{"formula": "near-interface V_O at Si(001)/SiO2, interface model 3", "case": "5.7 Å into the amorphous SiO2 from interface 1, total charge 0, reaction: Si-Si + a free H atom → Si• + H-Si, or a bridge of H", "xc": "HISS", "remark": "one path at one site in one model; not checked against measurements", "IS energy w.r.t. neutral site + H atom at infinite separation [eV]": 0.02, "transition-state energy referenced to the bare neutral site and an isolated H atom [eV]": 0.07, "E_final (ref. neutral site + isolated H atom) [eV]": -2.07}